Calculated properties

We ran GGA-PBEsol on a (11-20)-oriented InGeGaTe₃ surface in P3m1 (film thickness 6.3 Å) and found that its average distance from each atom to its closest neighbor is 2.758 angstrom, its z_max − z_min of the slab's atomic positions is 5.118 angstrom and its shortest interatomic distance is 2.534 angstrom.